When the (110) face of monoclinic Ga7Al3 (space group C2/m) (d_slab = 7.7 Å) is calculated with hybrid DFT (HSE06), the density of states within about 0.2 eV of the Fermi level is 0.293 states/eV per atom.
We ran hybrid DFT (HSE06) on the (110) face of tetragonal Hf5In (space group P4/mmm) (d_slab = 4.4 Å) and found that its density of states within about 0.2 eV of the Fermi level is 0.773 states/eV per atom.
When tetragonal Sn (space group P4_32_12) is calculated with BEEF-vdW, the median energy of the optical transitions is 1.445 eV.
We ran rVV10 on a sheet of SiSe (space group Cmc21) (3 layers) and found that its electron affinity is 4.25 eV.
We ran SevenNet-0 (machine-learned potential) on a neutral Pt vacancy in PtAg5 (space group P4/mmm) (24-atom cell, Pt-rich) and found that its formation energy is 0.88 eV.
We ran DFT (r2SCAN) on the (100) surface of PdAu2Al6 (space group Immm) (6.3 Å film) and found that its work function is 4.66 eV.
We ran hybrid DFT (HSE06) on the (10-10) face of hexagonal BaNi2Si (space group P6_3/mmc) (d_slab = 13.9 Å) and found that its density of states within about 0.2 eV of the Fermi level is 0.575 states/eV per atom.
We ran PBEsol+DMFT on a (110)-oriented slab of Hf2MnRh (~9 Å thick, outermost Mn replaced by Ir) and found that its largest lasting moment of a d shell in the paramagnet is 0.250 μB, its largest instantaneous moment of a d shell is 1.842 μB and its mass enhancement of the quasiparticles is 1.088.
When the (110) face of tetragonal TiV2 (space group I4/mmm) (d_slab = 6.4 Å) is calculated with r2SCAN+D3(BJ)-ATM, the work function is 4.75 eV.
When A15 Nb3Sn (space group Pm-3n) is calculated with AM05, the density of states within about 0.4 eV of the Fermi level is 1.188 states/eV per atom.
We ran r2SCAN+rVV10 on an ultrathin sheet of monoclinic SnSSe (space group C2/c) (1 layer thick) (remark: doubtful: it includes the strain energy of another functional's geometry) and found that its formation energy is -0.46 eV per atom.
When trigonal Ga5Al3P3As5 (space group P3m1) is calculated with r2SCANh, the computed widest gap near the Fermi level is 1.794 eV and the computed gap between filled and empty levels is 1.794 eV.
We ran DFT (r2SCAN) on orthorhombic InGaTeS (space group Ima2) and found that its volume is 27.5 Å³ per atom.
We ran DFT (r2SCAN) on tetragonal Nb8W (space group I4/mmm) and found that its density of states within about 0.2 eV of the Fermi level is 1.258 states/eV per atom.
When kingstonite (Rh3S4) (space group C2/m) is calculated with DFT (r2SCAN), the lattice constant a is 10.41 Å, the lattice constant b is 10.81 Å and the lattice constant c is 6.264 Å.
When orthorhombic Np (space group Pnma) is calculated with DFT (r2SCAN), the density of states within about 0.2 eV of the Fermi level is 2.090 states/eV per atom.
When the (11-20) face of rhombohedral Ti3WRu4 (space group R-3m) (d_slab = 10.8 Å) is calculated with r2SCAN+SOC, the computed band gap is 0.00 eV.
When Zr2Ru3NiSiGe2 (space group Pm) is calculated with DFT (r2SCAN), the elastic Debye temperature is 353.6 K.
We ran vdW-DF2 on triclinic NbSnS2Se2 (space group P-1) and found that its density of states within about 0.4 eV of the Fermi level is 0.393 states/eV per atom.
We ran HSE12s on monoclinic CaMg8Al4 (space group C2/m) and found that its density of states within about 0.4 eV of the Fermi level is 0.351 states/eV per atom.
When a neutral niobium-on-zirconium antisite in hexagonal ZrNb2N3 (space group P-6m2) (pure-element reservoirs, 48-atom supercell) is calculated with DFT (PBEsol), the formation energy is 1.08 eV.
We ran PET-OMat-S (machine-learned potential) on a substitutional carbon impurity at the boron site in tetragonal BaPt4B4 (space group I4/m) (sublattice concentration 1/12) and found that its substitution energy is 2.27 eV.
We ran DFT-LDA on a substitutional ruthenium impurity at the iridium site in cubic Ir3In7 (space group Im-3m) (sublattice concentration 1/12) (remark: doubtful: it includes the strain energy of another functional's geometry) and found that its substitution energy is 0.73 eV.
When a substitutional palladium impurity at the indium site in rhombohedral In2O3 (sublattice concentration 1/12) is calculated with DFT (PBEsol), the substitution energy is 3.93 eV.